Computed values

compound	space group	functional	absolute value of eQV_zz/h at the zirconium nucleus [MHz]	position of the highest-frequency peak in the zirconium NQR spectrum [MHz]	electric field gradient (EFG) Vzz at iron nuclei [×10²¹ V/m²]	ηQ(Fe)	electric field gradient (EFG) Vzz at copper nuclei [×10²¹ V/m²]	ηQ(Cu)
Hf2ZrFeCu2Al3	Amm2, orthorhombic	r²SCAN	21.3	6.39	0.35	0.58	-4.71	0.28